When a Ga atom (bonded to 5 O; 3.50 Å from the defect) at an O vacancy (charge 0; the missing O was bonded to 1 In, 1 Ga and 2 Zn; nearest metals In at 1.5 Å, Ga at 1.8 Å, Zn at 2.2 Å, Zn at 2.7 Å and Ga at 3.5 Å) in melt-quenched amorphous InGaZnO4 (quench rate 3 K/ps) is calculated with HSE06 on r2SCAN geometries (remark: such values missed their lab check; a learned potential made the glass; includes a lasting rearrangement of the glass), the ⁷¹Ga C_Q is -11.3 MHz.
We ran HSE06 on r2SCAN geometries on a Ga atom (bonded to 4 O; 3.94 Å from the defect) at an O vacancy (charge +2; the missing O was bonded to 3 Ga; nearest metals Ga at 2.2 Å, Ga at 2.3 Å, Ga at 2.7 Å, Ga at 3.3 Å and Ga at 3.8 Å) in amorphous-phase Ga2O3 (remark: such values missed their lab check; a learned potential made the glass) and found that its ⁷¹Ga C_Q is -19.8 MHz.
We ran r2SCAN on a Ga atom (bonded to 4 O; 3.68 Å from the defect) at interstitial H (charge +1; as a hydroxyl; nearest metals Zn at 2.3 Å, In at 2.5 Å, Zn at 2.6 Å, In at 2.6 Å and In at 2.8 Å) in amorphous oxide with a metal composition of In:Ga:Zn = 2:2:1 (remark: such values missed their lab check; a learned potential made the glass) and found that its ⁷¹Ga C_Q is -12.1 MHz and its asymmetry parameter η of the electric field gradient tensor is 0.72.
We ran r2SCAN on a Ga atom (bonded to 4 O; 3.20 Å from the defect) at interstitial H (charge -1; as H on metal; nearest metals Zn at 1.7 Å, In at 2.0 Å, Zn at 2.4 Å, Ga at 3.2 Å and In at 3.2 Å) in amorphous oxide with a metal composition of In:Ga:Zn = 4:2:3 (remark: such values missed their lab check; a learned potential made the glass; usually not the lowest form at this charge) and found that its ⁷¹Ga C_Q is 16.6 MHz and its asymmetry parameter η of the electric field gradient tensor is 0.47.
We ran r2SCAN on a Ga atom (bonded to 5 O at 1.87 to 2.03 Å) in amorphous In-Ga-Zn oxide (In:Ga:Zn = 2:1:1) (defect-free, quenched sample 4) (remark: such values missed their lab check; a learned potential made the glass) and found that its ⁷¹Ga C_Q is -6.1 MHz and its asymmetry parameter η of the electric field gradient tensor is 0.80.
When a Ga atom (neighbours O at 1.79, 1.82, 1.88 and 1.96 Å; nearest metal In at 2.93 Å; 3.06 Å from the defect) at an O vacancy (charge +2; the missing O was bonded to 1 In, 1 Ga and 1 Zn; nearest metals In at 2.8 Å, Zn at 2.9 Å, Ga at 3.1 Å, In at 3.3 Å and Ga at 3.5 Å) in amorphous oxide with a metal composition of In:Ga:Zn = 2:3:1 is calculated with LAK on r2SCAN geometries (remark: such values missed their lab check; a learned potential made the glass; includes a lasting rearrangement of the glass), the ⁷¹Ga C_Q is 28.7 MHz and the asymmetry parameter η of the electric field gradient tensor is 0.87.
When a Ga atom (bonded to 4 O; 2.98 Å from the defect) at interstitial H (charge -1; as H on metal; nearest metals Zn at 1.7 Å, Zn at 1.7 Å, Ga at 2.8 Å, Ga at 3.0 Å and Ga at 3.4 Å) in amorphous oxide with a metal composition of In:Ga:Zn = 1:3:2 is calculated with r2SCAN (remark: such values missed their lab check; a learned potential made the glass; usually not the lowest form at this charge; the sign means little, as η is near 1), the ⁷¹Ga C_Q is 9.5 MHz and the asymmetry parameter η of the electric field gradient tensor is 0.92.